DFT results

We ran r2SCAN+rVV10 on the (0001) surface of KYTe2 [R-3m] and found that its surface energy is 0.5 J/m2.
We ran DFT (r2SCAN) on the (001) surface of FePd4Pt5 [Cmmm] and found that its surface energy is 2.0 J/m2.